Computed values

| Crystal | Space group | Theory | Result |
|---|---|---|---|
| C₂H₆SeSCl₂ | P2₁ | r2SCAN+rVV10 | [10−1]-direction electron mass 3.1 m_0; electron effective mass along the b axis 4.2 m_0; electron mass 13° off the [101] direction 6.7 m_0 |
| TlBrO4 | Pnma | r²SCAN | me* along a 0.97 m_0; electron effective mass along the b axis 1.0 m_0; electron effective mass me* along the c direction 3.4 m_0 |
| BaW2TeO9 | P21 | r²SCAN | electron effective mass along the b axis 1.9 m_0; electron effective mass along a direction 4° from [100] 3.4 m_0; electron effective mass me* at 4° from the (001) normal 16 m_0 |
| Br₆GaIn₂Y | R3 | r2SCAN+rVV10 | electron eff. mass (ab plane) 3.1 m_0; electron effective mass me* along the c direction 0.81 m_0 |
| Br₄I₂Rb₂Sn | I4/m | r2SCAN+rVV10 | electron eff. mass (ab plane) 0.52 m_0; electron effective mass me* along the c direction 0.32 m_0 |
| ZnGa2Te2Se2 | P1 | r2SCAN+rVV10 | electron mass 9° off the [1−11] direction 0.17 m_0; electron mass 16° off the [1−1−1] direction 0.19 m_0; electron mass 6° off the [111] direction 0.29 m_0 |
| Cs2DyCl5 | Pnma | r2SCAN+rVV10 | electron effective mass along the b axis 0.57 m_0; me* along a 20 m_0 |
| Li2SnP2O7 | P-1 | r²SCAN | electron mass 12° off the [1−10] direction 0.77 m_0; electron mass 10° off the [10−1] direction 0.93 m_0; electron mass 7° off the [111] direction 1.6 m_0 |
| CuF₆FeMg | P4₂nm | r2SCAN+U | electron eff. mass (ab plane) 9.4 m_0; electron effective mass me* along the c direction 3.1 m_0 |
| BiF₅Mg | Immm | r²SCAN | me* along a 0.51 m_0; electron effective mass along the b axis 0.70 m_0; electron effective mass me* along the c direction 26 m_0 |
| Hf₂O₁₂P₂W | Pbcn | r²SCAN | electron effective mass me* along the c direction 1.2 m_0; electron effective mass along the b axis 40 m_0 |
| K₂O₁₂ThW₃ | R-3m | r²SCAN | electron eff. mass (ab plane) 1.0 m_0 |
| BaCuCl3 | P21/c | r2SCAN+rVV10 | electron effective mass along a direction 3° from [100] 0.75 m_0; electron effective mass along the b axis 0.78 m_0; electron effective mass me* at 3° from the (001) normal 0.94 m_0 |
| GeO₃Sr | P-1 | r²SCAN | electron effective mass along a direction 2° from [100] 0.42 m_0; electron effective mass m* parallel to the reciprocal axis b* 0.44 m_0; me* at 2° from c 0.46 m_0 |
| C₄N₃Na | P-1 | r²SCAN | electron mass 27° off the [11−1] direction 3.3 m_0; me* at 19° from c 7.2 m_0; effective electron mass at 20° to the a* axis 17 m_0 |
| AgPdAuF6 | P42nm | r²SCAN | electron eff. mass (ab plane) 1.1 m_0; electron effective mass me* along the c direction 11 m_0 |